Calculated properties

crystal & system & functional & remark & result \\
\hline
Al(CH$_{2}$CHCH$_{2}$)(C$_{2}$H$_{5}$)* → Al(CH$_{2}$CHCH$_{2}$)* + C$_{2}$H$_{5}$* on Al-terminated Ni$_{2}$Al$_{3}$(10$\bar{1}$1) & - & r²SCAN+rVV10//rev-vdW-DF2 & this method puts whole depositions too far uphill & reaction energy (each species adsorbed separately) -0.05 eV \\
dmbd detachment step Ru(dmbd)(CO)$_{3}$* → Ru(CO)$_{3}$* + dmbd* on Ru(10$\bar{1}$5), with dmbd remaining adsorbed & dmbd: 2,3-dimethylbutadiene & r²SCAN+rVV10//rev-vdW-DF2 & this method puts whole depositions too far uphill & reaction energy (each species adsorbed separately) -0.98 eV \\
Zr(CH$_{3}$)Br$_{3}$* → ZrBr$_{3}$* + CH$_{3}$* step on Al-terminated D0₂₃ ZrAl$_{3}$(110) & - & rev-vdW-DF2 & this method puts whole depositions too far uphill & reaction energy (each species adsorbed separately) 0.43 eV \\
reaction Cu(P(CH3)3)(Cp)* → Cu(Cp)* + P(CH3)3* on Cu(111) & - & r²SCAN+rVV10//rev-vdW-DF2 & this method puts whole depositions too far uphill & reaction energy (each species adsorbed separately) -0.30 eV \\
otherwise clean InN(10$\bar{1}$0) surface & reaction SiH3* → SiH2* + H* (decomposition of an adsorbed fragment; the group's H moves to a surface N atom that is two bonds from its site, and its Si atom bonds to a surface In atom that is three or more bonds from its site) at two bonded surface atoms (In-H and N-SiH3), 1.61 nm² surface cell & HSE06-D3(BJ)//r²SCAN+rVV10 & not checked against measurements; its electronic state is in doubt & reaction energy (to the product, at the best site found) -0.67 eV \\
amorphous Nb2O5 & reaction Nb-O + HBr → Nb-Br + H-O of one molecule with one Nb-O bond, at one 2.01 Å bond picked as typical, with the attacked Nb bonded to 5 O, and the leaving O to 2 Nb at an angle of 141° to the bond & r²SCAN on r²SCAN+rVV10 geometries & the same calculation in r2SCAN+rVV10 missed its lab check on reaction energies; a learned potential made the glass; other bonds change too; the search is unsure in glasses with a metal; the molecule splits at another bond first; the attacked bond doesn't fully break & reaction energy (from the free gas and the empty glass, negative if favourable) 0.27 eV \\
vitreous Ta$_{3}$N$_{5}$ & reaction Ta-N + H2 → Ta-H + H-N of one molecule with one Ta-N bond, single typical site: bond length 2.18 Å, Ta under attack with 6 N neighbors, departing N with 3 Ta neighbors and angles to the bond of 92° and 95° & r²SCAN+rVV10 & this method missed its lab check on reaction energies; a learned potential made the glass; other bonds change too; the search is unsure in glasses with a metal; the attacked bond doesn't fully break & reaction energy (from the free gas and the empty glass, negative if favourable) 0.57 eV \\
bare (111)-oriented bixbyite In$_{2}$O$_{3}$ surface & etch step *InCl + HCl(g) → *InCl-Cl + H (on 1 O) (HCl splitting its H-Cl bond; once the site has reacted with 1 HCl), 1.78 nm² surface cell & HSE06-D3(BJ)//r²SCAN+rVV10 & not checked against measurements; other bonds change too; the product isn't quite the equation's & reaction energy (from the separated reactants to the product) -1.35 eV \\
otherwise uncovered germanium (001) surface with 2×1 periodicity & reaction CH2* → CH* + H* (decomposition of an adsorbed fragment; the group's H moves to a surface Ge atom that is two bonds from its site) bridging the two atoms of one dimer (Ge and Ge), 2.56 nm² surface cell & r²SCAN+rVV10 & not checked against measurements; the initial surface has a lower form; the surface rearranged as it relaxed & reaction energy (to the product, at the best site found) 0.71 eV \\
CH$_{2}$OH(a) → HCHO(a) + H(a) on the Ir(100) facet & - & RPBE//rev-vdW-DF2 & not checked against measurements & reaction energy (each species adsorbed separately) -0.15 eV \\
the reaction Al(CH3)3* → Al(CH3)2* + CH3* on Al-terminated Al3Ti(110) precovered with 3.6 CH3CH(CH3)O per nm² & 1.4 nm² cell & rev-vdW-DF2 & this method puts whole depositions too far uphill; an adsorbed state may be short-lived; the layer rearranges into a higher form than its reference, and a lower one may exist & reaction energy (each species adsorbed separately) -0.46 eV \\
fluorinated silicate glass (SiOF) containing 7 at.% F (Si$_{36}$F$_{8}$O$_{68}$ cell) & reaction Si-F + H2S → Si-SH + HF of one molecule with one Si-F bond, lowest among the bonds of this kind examined & r²SCAN+rVV10 & this method missed its lab check on reaction energies; the glass is a bond-switching model & reaction energy (from the free gas and the empty glass, with the by-product removed to the gas, negative if favourable) 0.79 eV \\
amorphous MgSiO3 & reaction Si-O + HCl → Si-Cl + H-O of one molecule with one Si-O bond, at one 1.73 Å bond picked as typical, with the attacked Si bonded to 4 O, and the leaving O to 2 Si and 1 Mg at angles of 120° and 132° to the bond & rev-vdW-DF2 on r²SCAN+rVV10 geometries & the same calculation in r2SCAN+rVV10 missed its lab check on reaction energies; a learned potential made the glass; other bonds change too; the search is unsure in glasses with a metal; the molecule falls apart with no barrier & reaction energy (from the free gas and the empty glass, negative if favourable) 1.08 eV \\
Si$_{30}$C$_{10}$O$_{55}$H$_{30}$ supercell representing OSG (SiCOH) with 1 terminal methyl per 3 Si & reaction Si-O + H2S → Si-SH + H-O of one molecule with one Si-O bond, for one representative 1.62 Å Si–O bond, attacked Si coordinated by 4 O, leaving O by 2 Si, Si–O–Si angle 137° & r²SCAN on r²SCAN+rVV10 geometries & the same calculation in r2SCAN+rVV10 missed its lab check on reaction energies; the glass is a bond-switching model; the attacked bond doesn't fully break & reaction energy (from the free gas and the empty glass, negative if favourable) 1.77 eV \\
the reaction WO(C2H5)F3* + H* → WOF3* + C2H6* on W(110) & - & optB88-vdW//rev-vdW-DF2 & this method puts whole depositions too far uphill & reaction energy (each species adsorbed separately) -0.31 eV \\
the reaction HfH(cyclo[CCHCHCHCH])Cl* → Hf(cyclo[CCHCHCHCH])Cl* + H* on Hf/N-terminated HfN(100) & - & RPBE//rev-vdW-DF2 & this method puts whole depositions too far uphill & reaction energy (each species adsorbed separately) 0.60 eV \\
otherwise clean Si(001)-2×1 & reaction F* + H* → HF(g) (recombinative desorption) at facing atoms of two dimer rows (Si-F and Ge-H), 2.36 nm² cell & rev-vdW-DF2//r²SCAN+rVV10 & not checked against measurements; a bare dimer is flat rather than buckled in some state; a state with two lone dangling bonds may have a lower, spin-polarized form & reaction energy (to the separated products) 1.95 eV \\
clean GaAs(111)B(2×2) slab & reaction Sb(CH3)3(g) → Sb(CH3)2* + CH3* (dissociative adsorption) at two atoms of one trimer (bare As and bare As), 1.66 nm² surface cell & r²SCAN+rVV10 & not checked against measurements; other bonds change too & reaction energy (from the separated reactants to the product) 0.45 eV \\
reaction Al(C2H5)2(EtCp)* → Al(C2H5)2* + (EtCp)* on Al-terminated NiAl(100) & - & optB88-vdW//rev-vdW-DF2 & this method puts whole depositions too far uphill; an adsorbate's ring lies on the surface, and has nearly left its metal & reaction energy (each species adsorbed separately) -0.67 eV \\
α-cristobalite SiO$_{2}$(101) with a single-silanol density of 4.9 nm⁻² & reaction Ge-O-H* + ZnEt2 → Ge-O-ZnEt* + C2H6 (next cycle's ligand exchange; following O-H* + GeCl4 → O-GeCl3* + HCl and then O-GeCl3* + H2O → O-GeCl2(OH)* + HCl and then O-GeCl2(OH)* + H2O → O-GeCl(OH)2* + HCl and then O-GeCl(OH)2* + H2O → O-Ge(OH)3* + HCl; the grafted Ge is bonded to one O of the surface), 1.63 nm² supercell & HSE06-D3(BJ)//r²SCAN+rVV10 & not checked against measurements; other bonds change too & reaction energy (from the separated reactants to the separated products) -1.48 eV; reaction energy (from the separated reactants to the adsorbed products, before desorption) -1.80 eV; desorption energy of the gaseous product 0.32 eV \\
reaction H$_{2}$O* + Cl* → HCl* + OH* on the Al/Ru-terminated RuAl(110) surface & - & r²SCAN+rVV10//rev-vdW-DF2 & not checked against measurements; the slab's lower magnetic state isn't used & reaction energy (each species adsorbed separately) 0.84 eV \\
hydroxyl-covered β-Ga$_{2}$O$_{3}$(010) surface bearing 5.8 terminal and 5.8 bridging OH groups nm⁻² & reaction O-GaEt2* + O → O-GaEt(CH2CH2)* + OH (hydrogen abstraction by a radical; following O-H* + GaEt3 → O-GaEt2* + C2H6; the grafted Ga is bonded to one O and one OH of the surface), 1.37 nm² surface cell & r²SCAN+rVV10 & not checked against measurements & reaction energy (from the separated reactants to the separated products) -0.66 eV \\
decomposition of adsorbed Al(acac)I2 to adsorbed Al(acac)I plus one I adatom on the Al/Ir termination of IrAl(110) & acac: acetylacetonate & r²SCAN+rVV10//rev-vdW-DF2 & this method puts whole depositions too far uphill & reaction energy (each species adsorbed separately) -0.69 eV \\
vitreous GeS$_{2}$ & reaction S-S + H2 → S-H + H-S of one molecule with one S-S bond, lowest among the bonds of this kind examined & r²SCAN on r²SCAN+rVV10 geometries & the same calculation in r2SCAN+rVV10 missed its lab check on reaction energies; a learned potential made the glass & reaction energy (from the free gas and the empty glass, negative if favourable) -1.12 eV \\
reaction AlH2(hfac)* → AlH2* + hfac* on Al/Cu-terminated θ-CuAl2(101) & hfac: hexafluoroacetylacetonate & optB88-vdW//rev-vdW-DF2 & this method puts whole depositions too far uphill; the surface itself rearranges & reaction energy (each species adsorbed separately) 0.75 eV \\
dissociation step *CHCHCCO → *CHCHC + *CO on the (100) facet of Rh & - & rev-vdW-DF2 & not checked against measurements & reaction energy (each species adsorbed separately) -0.53 eV \\
SiCl$_{2}$(a) → SiCl(a) + Cl(a) on CoSi$_{2}$(110)-Co/Si & - & rev-vdW-DF2 & not checked against measurements & reaction energy (each species adsorbed separately) -0.48 eV \\
hydroxylated wurtzite ZnO(0001), with 5.6 bridging OH per nm² & reaction O-SnBr3* + H2O → O-SnBr2(OH)* + HBr (co-reactant's ligand exchange; following O-H* + SnBr4 → O-SnBr3* + HBr; the grafted Sn is bonded to one O and one OH of the surface), 1.08 nm² cell & rev-vdW-DF2//r²SCAN+rVV10 & not checked against measurements; other bonds change too; the polar slab has an unscreened field; the reference surface relaxed to a lower form & reaction energy (from the separated reactants to the separated products) 0.62 eV \\
Pt(111)-mediated fragmentation of Zn(C$_{2}$H$_{5}$)* into Zn* and C$_{2}$H$_{5}$* & - & optB88-vdW//rev-vdW-DF2 & this method puts whole depositions too far uphill & reaction energy (each species adsorbed separately) -0.32 eV \\
reaction COH* → OH* + C* on Si-terminated ZrSi$_{2}$(021) (axes c < a < b) & - & rev-vdW-DF2 & not checked against measurements & reaction energy (each species adsorbed separately) -2.03 eV \\
(10$\bar{1}$0) face of AlN with one F adsorbed on each topmost Al site and one H on each topmost N site & etch step *Al + *NH2 + HBr(g) → *Al-Br + NH3(g) (HBr turning NH2 into NH3; once the site has reacted with 1 HBr), 0.93 nm² surface cell & rev-vdW-DF2//r²SCAN+rVV10 & not checked against measurements; other bonds change too; the reference surface relaxed to a lower form & reaction energy (from the separated reactants to the separated products, at the best site found) 0.41 eV \\
amorphous hydrogenated silicon-rich nitride (SiN:H) with 13 atomic percent hydrogen (simulation cell Si$_{52}$N$_{56}$H$_{16}$) & reaction Si-Si + HCl → Si-Cl + H-Si of one molecule with one Si-Si bond, reaction at one typical bond 2.28 Å long, with 2 N and 2 Si around the attacked silicon and 2 N and 2 Si around the outgoing one, whose remaining bonds lie 86°, 102° and 119° from the reacting bond & PBE0-D3(BJ) on r²SCAN+rVV10 geometries & the same calculation in r2SCAN+rVV10 missed its lab check on reaction energies; the glass is a bond-switching model; other bonds change too; the attacked bond doesn't fully break & reaction energy (from the free gas and the empty glass, negative if favourable) 0.59 eV \\